Relaxed structures from a DFT study of an O vacancy holding one H in amorphous In-Si-Zn oxide (In:Si:Zn = 3:1:2)

They can include metastable forms and reference structures, such as a clean host or a free molecule. Learned potentials proposed many of the starting structures, and made any amorphous part.

A periodic cell (HIn30O84Si10Zn20, charge +1), relaxed in r2SCAN:
145
Lattice="12.1885 0 0 0 12.1885 0 0 0 12.1885" pbc="T T T"
O 11.912 1.478 0.188
Si 3.393 0.451 0.285
In 3.22 9.32 0.276
O 6.916 4.753 1.048
O 10.382 6.992 1.093
O 7.036 11.132 1.056
O 1.69 8.078 1.184
O 10.965 3.529 1.306
O 2.107 3.766 1.318
O 7.107 7.834 1.3
In 11.619 8.83 1.338
Zn 9.073 11.175 1.261
In 2.324 5.951 1.443
O 12.079 11.001 1.385
Zn 0.68 2.496 1.542
In 9.125 4.454 1.652
O 3.482 0.897 1.853
In 4.082 3.146 2.014
O 4.272 5.493 2.113
O 9.686 9.508 2.081
In 6.038 9.59 2.104
Zn 6.668 0.5 2.226
Zn 8.874 7.667 2.245
O 3.912 9.55 2.339
In 6.202 6.282 2.443
O 8.753 0.426 2.529
O 5.879 2.224 2.477
O 0.829 1.034 2.766
Si 0.37 11.666 2.777
O 8.509 2.966 3.031
O 8.295 5.774 3.03
In 1.955 8.674 3.25
O 1.676 10.795 3.246
O 11.974 8.313 3.448
In 3.623 11.557 3.388
O 1.976 6.45 3.531
Si 9.105 1.544 3.618
O 5.721 11.402 3.562
In 6.73 3.548 3.839
O 10.629 2.034 3.939
O 6.237 8.187 3.856
O 11.422 11.439 3.93
O 3.34 3.272 3.95
H 5.837 5.114 3.966
Zn 1.859 1.947 4.119
O 10.933 4.876 4.098
In 10.138 9.715 4.126
O 8.929 7.923 4.308
Si 11.157 3.363 4.727
In 0.17 6.487 4.773
O 8.035 10.069 4.774
In 3.26 5.13 4.86
O 2.974 0.613 4.969
O 8.332 1.106 5.005
O 0.559 3.11 4.959
O 3.002 9.267 5.02
In 9.029 5.91 5.069
Si 7.428 8.511 5.081
Zn 4.702 8.408 5.229
In 6.677 11.538 5.504
O 5.873 2.837 5.578
Zn 4.24 1.919 5.715
O 7.877 4.261 5.716
O 4.372 6.599 5.831
Zn 11.96 11.569 5.802
O 10.374 3.407 6.15
O 1.572 5.506 6.125
O 7.479 7.113 6.072
O 0.813 8.196 6.073
O 10.667 9.993 6.121
O 6.225 9.223 6.233
O 10.745 6.487 6.303
Si 2.01 9.26 6.353
O 5.032 0.207 6.62
O 3.427 3.552 6.609
O 1.395 10.761 6.567
Si 6.836 3.498 6.72
O 10.925 0.541 6.922
In 9.239 1.767 6.866
In 1.364 3.451 6.901
Zn 2.886 12.157 6.91
In 11.161 8.334 7.286
Zn 9.632 11.094 7.322
In 5.79 6.582 7.394
O 7.686 11.461 7.392
Zn 10.7 4.858 7.485
O 1.559 1.466 7.596
O 7.395 2.303 7.639
Zn 2.415 6.701 7.551
O 2.928 8.72 7.58
O 6.058 4.53 7.7
Zn 6.012 0.364 8.306
O 12.067 3.755 8.265
O 9.3 8.648 8.334
In 7.142 9.592 8.334
Zn 11.713 1.551 8.537
In 4.157 3.917 8.515
O 4.006 6.041 8.65
O 9.227 5.193 8.662
O 0.989 6.541 8.845
O 12.144 9.287 8.837
Zn 0.778 10.992 8.799
O 2.721 11.488 8.82
Zn 8.645 6.937 8.919
O 9.772 2.063 8.958
O 6.725 7.569 9.002
O 4.573 1.925 9.137
Zn 3.667 9.814 9.101
O 9.997 11.263 9.148
O 5.445 10.592 9.191
In 2.354 1.265 9.579
O 2.347 3.554 9.657
O 0.355 0.329 9.921
In 0.583 4.839 9.979
In 9.095 3.754 10.115
O 7.063 0.553 10.162
In 9.165 0.542 10.318
In 0.77 8.006 10.303
In 9.917 9.599 10.353
Zn 3.705 6.63 10.474
O 2.88 8.495 10.524
O 7.722 9.704 10.511
O 6.935 3.806 10.708
In 5.755 2.022 10.834
O 11.353 3.564 10.818
O 9.111 7.524 10.943
O 11.559 6.405 10.964
In 6.206 11.004 11.203
O 5.585 6.144 11.346
In 6.869 7.897 11.308
O 2.31 5.699 11.515
O 11.711 9.214 11.487
O 2.7 1.655 11.629
Zn 2.77 3.702 11.583
O 9.343 2.241 11.713
Si 10.145 6.506 11.737
Zn 11.908 11.812 11.742
Si 6.103 4.672 11.847
O 9.282 5.126 11.822
O 9.905 11.385 11.756
O 4.956 0.403 11.933
O 4.796 3.622 12.035
Si 10.89 2.68 12.09
O 5.293 9.239 12.054
O 2.637 11.259 12.185

A periodic cell (HIn30O84Si10Zn20, charge +1), relaxed in HSE06:
145
Lattice="12.1885 0 0 0 12.1885 0 0 0 12.1885" pbc="T T T"
O 11.913 1.496 0.178
Si 3.421 0.45 0.275
In 3.225 9.315 0.278
O 6.931 4.75 1.035
O 10.388 7.016 1.076
O 7.021 11.12 1.083
O 1.718 8.069 1.188
O 10.958 3.535 1.299
O 2.129 3.753 1.329
O 7.093 7.834 1.303
In 11.615 8.838 1.335
Zn 9.061 11.188 1.271
O 12.102 10.997 1.38
Zn 0.685 2.489 1.536
In 2.345 5.939 1.453
In 9.12 4.45 1.64
O 3.502 0.899 1.839
In 4.101 3.166 2.024
O 4.296 5.493 2.093
O 9.695 9.521 2.084
In 6.024 9.583 2.11
Zn 8.875 7.676 2.231
Zn 6.671 0.494 2.272
O 3.913 9.563 2.333
In 6.224 6.265 2.43
O 8.755 0.454 2.536
O 5.875 2.23 2.5
O 0.842 1.026 2.767
Si 0.383 11.66 2.775
O 8.51 2.987 3.033
O 8.324 5.788 3.01
In 1.949 8.672 3.235
O 1.687 10.793 3.244
O 11.986 8.312 3.431
In 3.618 11.575 3.365
O 1.981 6.443 3.528
Si 9.118 1.571 3.621
O 5.7 11.403 3.586
O 6.229 8.184 3.842
O 10.643 2.07 3.92
In 6.736 3.533 3.858
H 5.863 5.108 3.948
O 11.429 11.427 3.918
O 3.348 3.298 3.951
Zn 1.872 1.959 4.115
O 10.969 4.9 4.106
In 10.113 9.728 4.12
O 8.914 7.938 4.299
Si 11.174 3.386 4.723
In 0.177 6.5 4.773
O 8.014 10.07 4.768
In 3.242 5.132 4.874
O 2.989 0.623 4.957
O 8.366 1.142 5.009
O 0.567 3.108 4.972
O 2.973 9.218 5.012
In 9.024 5.937 5.054
Si 7.41 8.514 5.068
Zn 4.688 8.382 5.219
In 6.614 11.467 5.537
O 5.892 2.841 5.597
Zn 4.258 1.92 5.724
O 7.874 4.299 5.713
O 4.394 6.571 5.822
Zn 11.935 11.558 5.796
O 10.386 3.429 6.139
O 1.571 5.514 6.128
O 7.467 7.128 6.061
O 0.78 8.195 6.081
O 10.629 10 6.109
O 6.202 9.227 6.211
O 10.731 6.512 6.292
Si 1.988 9.246 6.344
O 1.387 10.751 6.545
O 5.014 0.194 6.63
O 3.408 3.539 6.617
Si 6.858 3.517 6.725
O 10.902 0.529 6.925
In 9.264 1.802 6.852
In 1.355 3.452 6.909
Zn 2.853 12.157 6.893
In 11.128 8.359 7.274
Zn 9.602 11.108 7.329
In 5.794 6.564 7.387
O 7.645 11.412 7.4
Zn 10.699 4.883 7.48
O 1.539 1.474 7.613
O 7.454 2.351 7.641
Zn 2.417 6.7 7.562
O 2.914 8.718 7.566
O 6.053 4.527 7.702
Zn 5.952 0.284 8.339
O 12.077 3.797 8.262
O 9.297 8.647 8.354
In 7.133 9.57 8.355
Zn 11.712 1.529 8.54
In 4.152 3.907 8.506
O 4.016 6.023 8.645
O 9.234 5.196 8.673
O 12.151 9.273 8.817
Zn 0.779 10.982 8.804
O 2.716 11.493 8.809
O 1.048 6.532 8.901
Zn 8.637 6.936 8.942
O 9.789 2.059 8.963
O 6.714 7.565 8.983
O 4.576 1.928 9.143
Zn 3.645 9.811 9.105
O 5.439 10.574 9.213
O 9.97 11.252 9.159
In 2.349 1.26 9.579
O 2.356 3.547 9.664
O 0.357 0.317 9.924
In 0.598 4.836 9.988
In 9.116 3.756 10.108
O 7.064 0.534 10.173
In 9.159 0.548 10.309
In 0.749 8.015 10.299
In 9.89 9.603 10.368
Zn 3.669 6.618 10.46
O 2.859 8.496 10.534
O 7.702 9.682 10.526
O 6.954 3.793 10.71
In 5.773 2.021 10.817
O 11.363 3.578 10.819
O 11.551 6.411 10.946
O 9.094 7.516 10.949
In 6.21 10.996 11.225
O 5.606 6.131 11.333
In 6.855 7.888 11.324
O 2.322 5.676 11.542
O 11.682 9.202 11.482
O 2.713 1.638 11.615
Zn 2.795 3.688 11.59
O 9.354 2.248 11.697
Si 10.148 6.511 11.731
Zn 11.883 11.83 11.749
Si 6.118 4.663 11.837
O 9.3 5.126 11.824
O 9.885 11.397 11.757
O 4.98 0.414 11.925
O 4.821 3.611 12.03
Si 10.892 2.696 12.084
O 5.29 9.233 12.055
O 2.684 11.253 12.179

A periodic cell (HIn30O84Si10Zn20, charge +1), relaxed in r2SCAN:
145
Lattice="12.1885 0 0 0 12.1885 0 0 0 12.1885" pbc="T T T"
Si 3.378 0.265 0.201
O 12.033 1.398 0.178
In 3.316 9.025 0.36
O 7.08 11.144 1.041
O 6.627 4.905 1.121
O 3.955 6.958 1.094
O 1.442 8.094 1.197
O 11.246 3.454 1.323
O 2.224 3.751 1.274
In 2.14 5.981 1.308
O 10.316 6.885 1.294
Zn 9.107 11.149 1.311
O 7.006 7.815 1.393
In 11.544 8.806 1.406
O 12.035 10.973 1.448
Zn 0.819 2.405 1.544
O 3.434 0.716 1.788
In 4.029 2.774 1.917
In 9.73 4.61 2.077
In 6.063 9.645 2.12
Zn 6.742 0.509 2.207
O 9.641 9.461 2.168
O 5.955 2.244 2.28
In 5.586 6.434 2.312
Zn 8.692 7.611 2.348
O 3.922 9.559 2.409
O 8.776 0.426 2.559
O 0.849 0.982 2.814
Si 0.364 11.617 2.834
O 8.575 2.999 3.008
O 8.294 5.634 3.189
In 1.95 8.624 3.226
In 6.751 3.949 3.267
O 1.664 10.739 3.295
In 3.643 11.475 3.395
O 1.999 6.338 3.476
Si 9.107 1.577 3.622
O 11.967 8.257 3.556
O 5.775 11.459 3.565
O 3.373 3.179 3.844
O 10.659 2.009 3.94
O 11.032 4.788 3.97
O 6.211 8.397 3.958
O 11.429 11.41 4.006
Zn 1.883 1.841 4.192
In 10.165 9.675 4.215
O 8.86 7.942 4.359
Si 11.248 3.312 4.711
In 3.207 5.006 4.83
In 0.184 6.479 4.803
O 3.109 0.594 4.94
O 0.658 3.111 4.936
O 8.105 10.117 4.926
O 8.361 1.12 5.018
H 5.384 6.329 5.042
O 2.958 9.155 5.034
O 5.95 3.292 5.2
In 8.956 5.99 5.192
Si 7.401 8.598 5.16
Zn 4.73 8.627 5.293
Zn 4.461 2.014 5.506
In 6.785 11.668 5.492
O 4.627 6.528 5.628
Zn 11.958 11.563 5.889
O 8.165 4.316 6.05
O 7.38 7.163 6.123
O 10.539 3.382 6.155
O 1.621 5.502 6.154
O 0.824 8.136 6.174
O 10.706 9.949 6.219
O 10.753 6.44 6.3
O 6.223 9.302 6.345
Si 2.007 9.23 6.393
O 5.138 0.386 6.542
O 3.463 3.526 6.511
Si 6.831 3.603 6.556
O 1.439 10.747 6.562
Zn 2.998 0.006 6.88
In 9.211 1.874 6.859
In 1.382 3.406 6.931
O 10.888 0.581 6.953
Zn 9.646 11.123 7.347
O 7.204 2.254 7.381
In 11.214 8.274 7.407
O 7.706 11.512 7.441
O 1.65 1.428 7.518
Zn 10.661 4.813 7.529
O 6.015 4.55 7.619
In 5.781 6.622 7.554
O 2.975 8.672 7.581
Zn 2.238 6.725 7.676
Zn 6.154 0.618 8.219
O 12.073 3.695 8.292
In 7.126 9.649 8.383
In 4.156 3.894 8.451
O 9.386 8.574 8.454
Zn 11.625 1.579 8.593
O 3.925 6.042 8.597
O 0.709 6.575 8.827
Zn 0.823 11.008 8.783
O 2.769 11.479 8.784
O 9.352 5.196 8.87
O 0.057 9.3 8.895
O 9.639 2.107 8.963
O 4.614 1.946 9.13
Zn 8.669 6.909 9.067
O 6.776 7.598 9.064
Zn 3.639 9.777 9.187
O 5.416 10.518 9.241
O 10.013 11.257 9.18
In 2.356 1.245 9.528
O 2.349 3.514 9.585
O 0.35 0.35 9.877
In 0.52 4.841 10
O 7.069 0.568 10.146
In 9.163 0.526 10.342
In 9.119 3.744 10.303
In 0.719 7.989 10.409
In 9.894 9.591 10.392
Zn 3.71 6.563 10.547
O 2.847 8.388 10.539
O 7.751 9.684 10.533
O 11.378 3.493 10.833
O 6.977 3.732 10.84
In 5.739 1.993 10.867
O 5.614 6.069 11.13
O 9.03 7.412 11.119
O 11.522 6.372 11.151
In 6.218 10.993 11.182
O 2.126 5.616 11.379
In 6.849 7.88 11.387
Zn 2.747 3.643 11.508
O 11.613 9.186 11.541
O 2.691 1.527 11.607
O 9.453 2.14 11.783
Si 6.048 4.664 11.841
O 9.904 11.371 11.79
Zn 11.89 11.744 11.757
O 4.957 0.356 11.917
Si 10.089 6.42 11.904
O 4.724 3.619 11.99
Si 10.992 2.594 12.123
O 9.336 4.99 12.099
O 5.35 9.266 12.066
O 2.725 11.028 12.126

A periodic cell (HIn30O84Si10Zn20, charge +1), relaxed in HSE06:
145
Lattice="12.1885 0 0 0 12.1885 0 0 0 12.1885" pbc="T T T"
Si 3.408 0.266 0.194
O 12.038 1.416 0.162
In 3.32 9.016 0.368
O 6.644 4.91 1.106
O 3.96 6.958 1.125
O 7.064 11.132 1.056
O 1.448 8.09 1.207
O 11.247 3.452 1.317
O 2.245 3.738 1.285
In 2.158 5.977 1.315
O 10.326 6.898 1.282
Zn 9.088 11.153 1.32
O 7 7.818 1.402
In 11.548 8.804 1.398
O 12.058 10.964 1.437
Zn 0.814 2.403 1.544
O 3.448 0.722 1.778
In 4.033 2.775 1.936
In 9.747 4.604 2.086
In 6.046 9.639 2.121
Zn 6.729 0.508 2.228
O 9.659 9.467 2.169
O 5.949 2.261 2.302
In 5.6 6.418 2.299
Zn 8.698 7.61 2.342
O 3.919 9.569 2.407
O 8.762 0.447 2.561
O 0.856 0.971 2.811
Si 0.373 11.607 2.827
O 8.574 3.014 3.026
O 8.34 5.64 3.191
In 1.94 8.621 3.222
In 6.754 3.963 3.272
O 1.672 10.735 3.29
In 3.641 11.481 3.376
O 1.999 6.328 3.471
Si 9.099 1.587 3.63
O 11.972 8.247 3.55
O 5.759 11.464 3.575
O 10.653 2.014 3.941
O 3.366 3.192 3.851
O 11.084 4.775 3.958
O 6.196 8.414 3.955
O 11.436 11.393 3.99
Zn 1.886 1.833 4.197
In 10.149 9.68 4.208
O 8.837 7.967 4.358
Si 11.25 3.311 4.714
In 3.193 5.009 4.831
In 0.181 6.48 4.795
O 3.124 0.588 4.93
O 8.091 10.132 4.921
O 8.369 1.121 5.026
O 0.647 3.069 4.971
H 5.378 6.316 5.03
O 2.934 9.119 5.031
O 5.966 3.293 5.201
In 8.935 6.032 5.197
Si 7.379 8.621 5.154
Zn 4.717 8.61 5.292
Zn 4.466 2.024 5.503
In 6.77 11.66 5.5
O 4.63 6.509 5.621
Zn 11.937 11.553 5.879
O 8.15 4.368 6.049
O 10.516 3.397 6.143
O 1.612 5.501 6.139
O 7.36 7.192 6.117
O 0.803 8.131 6.178
O 10.678 9.953 6.208
O 10.741 6.454 6.283
O 6.205 9.326 6.331
Si 1.989 9.22 6.389
O 5.158 0.406 6.538
O 3.454 3.538 6.513
Si 6.843 3.615 6.548
O 1.432 10.739 6.545
Zn 2.986 0.007 6.872
In 9.232 1.878 6.852
In 1.383 3.406 6.935
O 10.879 0.574 6.96
O 7.242 2.275 7.371
In 11.203 8.297 7.392
Zn 9.628 11.12 7.367
O 1.672 1.441 7.525
Zn 10.658 4.826 7.527
In 5.792 6.595 7.549
O 7.683 11.483 7.454
O 6.01 4.536 7.617
O 2.963 8.669 7.571
Zn 2.242 6.722 7.67
Zn 6.182 0.67 8.203
O 12.08 3.707 8.284
In 4.15 3.888 8.443
In 7.068 9.646 8.389
O 9.423 8.565 8.481
Zn 11.615 1.586 8.603
O 3.937 6.029 8.589
Zn 0.819 11.014 8.779
O 2.764 11.484 8.777
O 9.349 5.194 8.874
O 0.751 6.553 8.858
O 0.091 9.287 8.866
O 9.636 2.104 8.967
O 6.774 7.596 9.038
O 4.639 1.966 9.131
Zn 8.672 6.915 9.088
Zn 3.604 9.77 9.197
O 10.009 11.258 9.198
O 5.389 10.471 9.289
In 2.354 1.24 9.525
O 2.358 3.506 9.589
O 0.353 0.358 9.87
In 0.538 4.834 10.007
O 7.069 0.56 10.15
In 9.154 0.529 10.341
In 9.13 3.751 10.302
In 0.698 7.991 10.395
In 9.867 9.597 10.399
Zn 3.692 6.552 10.536
O 7.734 9.667 10.533
O 2.821 8.375 10.562
O 11.386 3.503 10.829
O 6.989 3.732 10.836
In 5.754 1.997 10.861
O 5.619 6.07 11.132
O 11.514 6.374 11.136
O 9.006 7.388 11.131
In 6.212 10.983 11.193
O 2.136 5.587 11.404
In 6.842 7.876 11.4
Zn 2.772 3.628 11.515
O 11.581 9.164 11.53
O 2.714 1.51 11.587
O 9.464 2.146 11.766
Si 6.06 4.663 11.833
O 9.885 11.38 11.794
Zn 11.863 11.764 11.764
O 4.987 0.371 11.924
Si 10.092 6.417 11.903
O 4.747 3.613 11.987
Si 10.996 2.607 12.113
O 9.363 4.979 12.111
O 5.352 9.254 12.078
O 2.78 11.023 12.123

A periodic cell (HIn30O84Si10Zn20, charge +1), relaxed in r2SCAN:
145
Lattice="12.1885 0 0 0 12.1885 0 0 0 12.1885" pbc="T T T"
Si 3.366 0.237 0.141
O 12.036 1.369 0.168
In 3.329 8.993 0.369
O 7.091 11.147 1.019
O 6.674 4.867 1.111
O 4.011 6.943 1.207
O 1.474 8.074 1.215
O 11.255 3.433 1.298
O 2.218 3.684 1.278
O 10.342 6.875 1.258
Zn 9.116 11.133 1.287
In 2.211 5.947 1.382
O 7.06 7.822 1.354
In 11.574 8.78 1.381
O 12.057 10.944 1.43
Zn 0.804 2.379 1.558
O 3.396 0.686 1.735
In 4.034 2.701 1.818
In 9.764 4.621 2.045
O 9.67 9.457 2.13
In 6.079 9.638 2.086
Zn 6.78 0.498 2.209
O 5.935 2.202 2.317
Zn 8.739 7.623 2.319
In 5.721 6.455 2.374
O 3.938 9.582 2.386
O 8.816 0.412 2.542
O 0.816 0.958 2.819
Si 0.358 11.586 2.817
O 8.62 2.98 2.967
In 6.81 3.918 3.247
O 8.343 5.628 3.175
In 1.969 8.644 3.248
O 1.682 10.763 3.305
H 4.584 4.518 3.363
In 3.675 11.482 3.36
O 3.787 3.949 3.54
O 1.99 6.424 3.542
O 11.955 8.291 3.535
Si 9.146 1.565 3.604
O 5.793 11.46 3.555
O 10.698 2.018 3.929
O 11.092 4.802 3.919
O 6.242 8.38 3.899
O 11.433 11.403 3.999
In 10.179 9.669 4.188
O 8.879 7.94 4.323
Zn 1.602 1.536 4.449
Si 11.289 3.341 4.667
O 3.229 0.771 4.798
In 0.155 6.526 4.792
O 0.717 3.12 4.869
O 8.134 10.121 4.864
O 8.398 1.121 4.999
O 3.004 9.26 5.032
In 3.214 5.292 5.052
Si 7.416 8.609 5.119
O 5.997 3.233 5.193
In 8.924 6.005 5.196
Zn 4.743 8.508 5.245
In 6.764 11.602 5.486
Zn 4.529 2.026 5.598
O 4.389 6.732 5.905
Zn 11.94 11.557 5.9
O 10.607 3.415 6.122
O 8.2 4.286 6.056
O 7.415 7.217 6.127
O 0.831 8.212 6.12
O 1.495 5.521 6.227
O 10.697 9.975 6.208
O 10.739 6.467 6.284
O 6.237 9.364 6.26
O 3.468 3.579 6.435
Si 2.028 9.289 6.372
O 1.476 10.826 6.525
O 5.101 0.343 6.564
Si 6.848 3.589 6.553
In 9.231 1.922 6.811
O 10.899 0.617 6.944
In 1.383 3.436 6.917
Zn 3.094 12.177 6.904
Zn 9.633 11.154 7.331
O 1.768 1.447 7.39
O 7.211 2.234 7.376
In 11.222 8.3 7.382
O 7.694 11.5 7.423
Zn 10.694 4.842 7.513
In 5.741 6.62 7.477
O 6.019 4.544 7.59
O 2.91 8.747 7.624
Zn 2.312 6.784 7.696
Zn 6.186 0.592 8.212
O 12.075 3.681 8.29
In 7.107 9.616 8.341
In 4.155 3.903 8.425
O 9.388 8.573 8.43
Zn 11.569 1.638 8.621
O 3.917 6.002 8.666
O 0.755 6.586 8.83
Zn 0.819 11.031 8.76
O 2.761 11.492 8.807
O 9.608 2.122 8.939
O 9.378 5.203 8.852
O 0.046 9.325 8.877
Zn 8.648 6.904 9.012
O 6.757 7.572 9.015
O 4.611 1.955 9.085
Zn 3.632 9.789 9.212
O 5.416 10.517 9.218
O 10.017 11.267 9.16
In 2.339 1.273 9.472
O 2.338 3.51 9.559
O 0.343 0.4 9.815
In 0.535 4.855 9.997
O 7.068 0.561 10.129
In 9.157 0.525 10.323
In 9.117 3.75 10.284
In 0.733 8.013 10.384
In 9.892 9.584 10.359
O 7.746 9.671 10.495
Zn 3.709 6.53 10.57
O 2.858 8.367 10.552
In 5.729 1.988 10.823
O 11.403 3.474 10.812
O 6.973 3.724 10.815
O 11.536 6.383 11.116
O 9.043 7.413 11.085
O 5.62 6.063 11.156
In 6.223 10.98 11.161
O 2.149 5.582 11.439
In 6.857 7.865 11.356
Zn 2.729 3.627 11.497
O 11.628 9.207 11.519
O 2.695 1.514 11.558
Zn 11.88 11.719 11.743
O 9.464 2.134 11.753
Si 6.064 4.65 11.843
O 9.903 11.363 11.763
O 4.953 0.347 11.884
Si 10.102 6.422 11.865
O 4.732 3.599 11.987
Si 11.007 2.575 12.097
O 9.357 4.989 12.065
O 5.361 9.252 12.054
O 2.725 10.996 12.074

A periodic cell (HIn30O84Si10Zn20, charge +1), relaxed in HSE06:
145
Lattice="12.1885 0 0 0 12.1885 0 0 0 12.1885" pbc="T T T"
O 12.064 1.431 0.14
Si 3.443 0.295 0.191
In 3.353 9.044 0.376
O 6.708 4.92 1.071
O 7.066 11.145 1.078
O 10.397 6.936 1.186
O 4.037 6.988 1.193
O 1.508 8.128 1.218
O 11.297 3.489 1.253
O 2.303 3.755 1.304
In 2.233 6.018 1.341
Zn 9.1 11.164 1.296
O 7.042 7.846 1.375
In 11.602 8.824 1.363
O 12.108 10.995 1.415
Zn 0.855 2.426 1.504
O 3.504 0.762 1.776
In 4.12 2.81 1.816
In 9.777 4.611 2.003
O 9.706 9.486 2.119
In 6.073 9.637 2.137
Zn 6.749 0.541 2.257
O 5.981 2.305 2.35
In 5.701 6.412 2.34
Zn 8.764 7.629 2.287
O 3.955 9.626 2.403
O 8.792 0.473 2.505
O 0.891 1.019 2.8
Si 0.406 11.649 2.804
O 8.607 3.033 2.948
O 8.462 5.721 3.088
In 1.974 8.679 3.241
O 1.709 10.798 3.291
In 6.829 4.016 3.361
In 3.679 11.529 3.399
O 2.047 6.399 3.489
O 12.001 8.283 3.522
Si 9.113 1.609 3.582
O 5.78 11.507 3.604
O 3.443 3.421 3.798
O 10.663 2.036 3.92
O 11.145 4.798 3.913
O 6.239 8.395 3.925
O 11.457 11.429 3.955
In 10.173 9.705 4.161
Zn 1.841 1.833 4.261
H 4.275 3.196 4.274
O 8.882 7.993 4.317
Si 11.218 3.348 4.698
In 0.202 6.502 4.764
In 3.29 5.261 4.938
O 8.122 10.15 4.869
O 3.141 0.671 4.95
O 8.367 1.126 4.963
O 0.597 3.045 5.021
O 2.974 9.227 5.039
In 8.955 6.048 5.135
Si 7.424 8.63 5.125
O 5.716 3.075 5.172
Zn 4.738 8.509 5.266
O 7.781 4.387 5.473
In 6.774 11.62 5.515
Zn 11.925 11.587 5.846
O 4.392 6.7 5.885
Zn 4.442 1.834 5.953
O 10.338 3.508 6.053
O 1.581 5.504 6.135
O 7.468 7.237 6.13
O 0.824 8.167 6.136
O 10.745 6.476 6.247
O 10.688 9.987 6.169
O 6.248 9.344 6.285
Si 6.719 3.577 6.381
Si 2.005 9.255 6.381
O 3.458 3.541 6.531
O 1.403 10.767 6.545
O 5.09 0.175 6.668
In 9.199 1.863 6.815
O 10.879 0.617 6.923
In 1.41 3.447 6.937
Zn 2.882 12.124 6.908
O 7.255 2.334 7.242
In 11.198 8.323 7.332
Zn 9.646 11.131 7.348
In 5.783 6.607 7.429
O 7.707 11.466 7.446
O 1.678 1.461 7.525
O 6.002 4.545 7.486
Zn 10.688 4.865 7.489
Zn 2.378 6.749 7.63
O 2.928 8.748 7.613
O 12.06 3.721 8.231
In 7.136 9.579 8.347
Zn 6.017 0.235 8.373
O 9.394 8.587 8.425
In 4.184 3.918 8.463
Zn 11.616 1.62 8.567
O 3.972 6.001 8.662
O 9.29 5.183 8.759
O 0.871 6.559 8.826
O 0.041 9.288 8.844
Zn 0.774 11.016 8.813
O 2.727 11.488 8.837
O 9.63 2.109 8.93
Zn 8.645 6.915 9.015
O 6.746 7.578 8.985
O 4.606 1.964 9.114
Zn 3.641 9.81 9.207
O 5.455 10.577 9.232
O 10.049 11.26 9.173
In 2.337 1.267 9.541
O 2.344 3.521 9.589
O 0.334 0.393 9.856
In 0.575 4.857 9.965
O 7.099 0.543 10.159
In 9.15 3.767 10.24
In 9.189 0.537 10.309
In 0.745 8.005 10.341
In 9.896 9.589 10.368
Zn 3.719 6.575 10.541
O 7.748 9.662 10.505
O 2.862 8.409 10.565
In 5.793 2.018 10.792
O 11.424 3.507 10.767
O 7.007 3.754 10.785
O 11.529 6.397 11.014
O 5.647 6.093 11.13
O 9.035 7.408 11.056
In 6.265 10.992 11.226
O 2.165 5.617 11.438
In 6.864 7.874 11.389
Zn 2.783 3.673 11.506
O 11.635 9.189 11.495
O 2.727 1.543 11.604
O 9.5 2.167 11.72
Si 6.105 4.686 11.814
Si 10.131 6.445 11.823
O 9.894 11.378 11.765
Zn 11.869 11.776 11.754
O 5.013 0.409 11.888
O 4.781 3.631 11.955
O 9.406 5.005 12.028
O 5.37 9.267 12.029
Si 11.032 2.626 12.061
O 2.816 11.053 12.128
